hohmannite (Fe2O(SO4)2·8H2O); r2SCAN+U+rVV10; calculated electronic band gap: 3.0 eV
La8RuIr2Pd (P2/m); DFT (r2SCAN); size of the Pd NMR quadrupolar coupling C_Q: 124 MHz; highest ν_NQR(Pd): 35.0 MHz
BaSrGa2Ge2 (No. 194); DFT (r2SCAN); average Bader volume of Ba: 29.0 Å3; average Bader volume of Sr: 20.1 Å3; average Bader volume of Ga: 24.4 Å3; average Bader volume of Ge: 30.0 Å3
Pd6AgBi2 (No. 12); DFT (r2SCAN); average Bader volume of Pd: 16.9 Å3; average Bader volume of Ag: 16.4 Å3; average Bader volume of Bi: 19.4 Å3
Ge2ON2 (No. 9); DFT (r2SCAN); Ge 4s orbital occupancy per atom: 0.8; centre of gravity of the occupied Ge 4s states with respect to the top of the valence band: -9.44 eV; Ge 4p orbital occupancy per atom: 1.1; centre of gravity of the occupied Ge 4p states with respect to the top of the valence band: -4.32 eV; O 2p orbital occupancy per atom: 5.0; centre of gravity of the occupied O 2p states with respect to the top of the valence band: -2.82 eV
BaAu2SnBi (No. 119); r2SCAN+rVV10; Re(ε) at 633 nm: -5.3; dielectric loss factor ε″ at 633 nm wavelength: 8.1
La2Pt4Sn3Bi (No. 115); DFT (r2SCAN); Sn 5s orbital occupancy per atom: 1.4; Sn 5s-band center vs. E_F (occupied states): -7.89 eV; Sn 5p orbital occupancy per atom: 2.7; Sn 5p-band center vs. E_F (occupied states): -3.37 eV; Bi 6s orbital occupancy per atom: 1.7; Bi 6s-band center vs. E_F (occupied states): -11.52 eV
Sc2MoPt9 (No. 123); DFT (r2SCAN); Sc 3d orbital occupancy per atom: 1.8; Sc 3d-band center vs. E_F (occupied states): -3.40 eV; Mo 4d orbital occupancy per atom: 5.1; Mo 4d-band center vs. E_F (occupied states): -3.62 eV; Pt 5d orbital occupancy per atom: 8.9; Pt 5d-band center vs. E_F (occupied states): -3.73 eV
SrZnMnSe3 (No. 63); r2SCAN shifted to the HSE06 gap; long-wavelength index of refraction: 2.46; clamped-ion dielectric permittivity ε(∞): 6.04; refractive index at 589 nm: 2.60; long-wavelength Δn: 0.042; birefringence at 589 nm: 0.057; photon energy hν at the 1 per micron onset of direct absorption: 3.20 eV
Mg2PdSi (No. 194); DFT (r2SCAN); wavelength at the reflectance minimum: 410 nm; minimum reflectance of the dip: 47 %
LiIn2GaF6 (No. 225); r2SCAN shifted to the HSE06 gap; long-wavelength index of refraction: 1.88; clamped-ion dielectric permittivity ε(∞): 3.54; refractive index at 589 nm: 1.95; Abbe number V_d: 16; photon energy hν at the 1 per micron onset of direct absorption: 4.06 eV; calculated E_onset − E_g: 0.26 eV
Au2PbP2 (No. 63); DFT (r2SCAN); Im ε_inter at ħω = 0.5 eV: 42; Im ε_inter at ħω = 0.75 eV: 31; Im ε_inter at ħω = 1 eV: 27; Im ε_inter at ħω = 1.25 eV: 21; Im ε_inter at ħω = 1.5 eV: 14; Im ε_inter at ħω = 2 eV: 12